Computed values

## Ba2PbB6O12 (space group R-3)
r2SCAN+rVV10 results
V/N: 13.0 A^3/atom

## U2Pt2In (space group P4/mbm)
r2SCAN meta-GGA results
magnetization M: 0.00 μ_B/atom

## TlScTe2 (space group R-3m)
HSE06 hybrid DFT results
theoretical lowest direct bandgap: 1.08 eV

## Si: silicon with 1 Pt and 1 H added, structure 7ee4c1
PBEsol results
ΔE vs. initial structure: -0.04 eV

## CaTa3Mo2N4 (space group P21/m)
DFT (PBE) results
V/N: 12.3 A^3/atom

## CrZrO5 (space group P4/n)
r2SCAN+rVV10 results
magnetization M: 0.00 μ_B/atom

## CsRhPb4 (space group I4/mcm)
DFT (PBE) results
theoretical energy band gap: 0.00 eV

## CsAlS2 (space group C2/c), start: r²SCAN
G0W0 from r2SCAN results
lowest direct E_g^QP (G0W0 from r2SCAN): 5.71 eV
offset of the smallest direct gap above the band gap in G0W0 starting from r2SCAN: 0.02 eV

## Pt2B (space group P6_3/mmc), (10-11)-oriented surface
r2SCAN+rVV10 results
γ_surf: 1.64 J/m2

## indium antimonate (InSbO4) (space group I4_1md)
r2SCAN+rVV10 results
magnetization M: 0.00 μ_B/atom

## rosiaite-type lead metaantimonate
r2SCAN+rVV10 results
hole effective mass in the heaviest direction: 0.91 m0
splitting between the top two valence bands at the VBM: 1.63 eV
closest approach in energy of the next band to the lowest conduction band in the vicinity of the CBM: 2.82 eV
minimum VB1–VB2 splitting over states near the VBM: 1.44 eV

## AlN: AlN with 1 C added, and 1 Al and 2 N removed, in charge state +1, structure 9722b8
r2SCAN meta-GGA results
ΔE vs. initial structure: -2.10 eV

## ZnInAlSe4 (space group I-4), (100)-oriented surface
r2SCAN+rVV10 results
semi-local DFT ionization potential (IP): 6.92 eV
semi-local DFT electron affinity (EA): 4.95 eV

## TaPtAl (space group F-43m)
r2SCAN meta-GGA results
magnetization M: 0.00 μ_B/atom

## LiBa2LuSi2 (space group Pmc2_1)
r2SCAN+rVV10 results
magnetization M: 0.00 μ_B/atom

## boron monoselenide (BSe) (space group R3m)
optB88-vdW results
formation energy from the elements: -0.15 eV per atom

## Tc3As7 (space group Im-3m), (211)-oriented surface
r2SCAN meta-GGA results
work function Φ: 4.80 eV

## strontium lutetium oxide (SrLu2O4) (space group Pnma)
r2SCAN meta-GGA results
density: 8.56 g/cc
decomposition energy (negative if stable): -26 meV per atom
cohesive energy: 6.75 eV per atom

## Cd2Br3 (space group P-3m1), (0001)-oriented surface
r2SCAN+rVV10 results
γ_surf: 0.10 J/m2

## tetragonal yttrium oxychloride (space group P4/nmm)
r2SCAN meta-GGA results
self-trapped hole (STH) binding energy: 0.58 eV
energy of the self-trapped hole level above the valence band maximum: 1.57 eV

## Pd2Pt3Ga (space group C2/m)
r2SCAN meta-GGA results
V/N: 15.0 A^3/atom

## Rb4CuCl5 (space group C2/m)
DD-r2SCANH with spin-orbit coupling results
theoretical energy band gap: 7.59 eV

## Th2HfTe3S3 (space group P-62m)
r2SCAN+rVV10 results
V/N: 24.5 A^3/atom

## TbNi2Si2 (space group I4/mmm), (105)-oriented surface, no spin
r2SCAN meta-GGA results
γ_surf: 1.78 J/m2